Computed values

BaWO4 (I41/amd) was studied in RS-DDH, where its theoretical band gap equals 7.63 eV.

Within PBEsol, Cs2ZnTiTe4 (I-42m) is found to have an elastic constant C33 of 53.03 GPa, an elastic constant C44 of 11.58 GPa, a Poisson's ratio (Hill average) of 0.266, a longitudinal speed of sound in a polycrystal of 2.544 km/s, a transverse speed of sound in a polycrystal of 1.436 km/s and an elastic Debye temperature of 145.0 K.

Cd4HgS2Se3 (R3m) was studied in PBEsol, where its lowest optical phonon at the zone centre (negative if imaginary) equals 20.12 cm⁻¹.

Within SCAN, ZrTaC (R3m) (using the TiTaC cell parameters) is found to have a density of states within about 0.2 eV of the Fermi level of 0.561 states/eV per atom and a mean Fermi velocity of 4.543 10⁵ m/s.

MgInBr2Cl (P4/mmm) (+2% uniaxial strain along [110]) was studied in HSE06, where its lattice constant a equals 5.404 Å, its lattice constant c equals 4.869 Å, its density equals 3.907 g/cm³, its mean distance to the nearest neighbour equals 2.782 Å, its shortest distance from Cl to its first shell of neighbours equals 2.434 Å and its longest distance from Cl to its first shell of neighbours equals 2.434 Å.

CBrN (Pmmn) was studied in HSE06+D3, where its theoretical smallest direct gap equals 6.519 eV.

ZrSeTe (C2/m) was studied in r²SCAN+rVV10, where its lowest optical phonon at the zone centre (negative if imaginary) equals 64.90 cm⁻¹.

YAuIn5 (P4/mmm) was studied in optB88-vdW, where its density of states within about 0.2 eV of the Fermi level equals 0.460 states/eV per atom.

When SrCl2 (Fm-3m) is measured, the band gap is 7.5 eV. Within DD-RSH-CAM, SrCl2 (Pnma) is found to have a theoretical band gap of 8.85 eV.

Within LAK, PbSn3Te3Se (Amm2) (remark: doubtful: it includes the strain energy of another functional's geometry) is found to have a formation energy of -0.26 eV/atom.

Zn2SSe (P-4m2) was studied in Stillinger-Weber (force field), where its lowest optical phonon at the zone centre (negative if imaginary) equals 68.85 cm⁻¹.

SrGa2P2 (P63/mmc) was studied in optPBE-vdW (remark: without LO-TO splitting), where its highest zone-center phonon equals 305 cm-1.